Simulation summary

r2SCAN+rVV10 predicts that a w-Al0.67Sc0.33N(0001) capacitor (Pt(111) electrodes, shorted, V = 0) (8 cation planes thick, ordered alloy with zigzag chains of the rarer cation, fcc Pt strained to fit the film, abrupt single-domain model, with Nb in place of the metal of the electrode's first plane at its top interface, polarized toward the top interface, at the interface that the polarization points away from) (remark: not checked against measurements; an electrode reconstructed) has an areal density of Al(film)–Pt(electrode) contacts of 21.7 per nm², a d_min(Al_film–Pt_electrode) of 3.01 Å and an average Al–Pt contact length (Al in the film, Pt in the electrode) of 3.04 Å.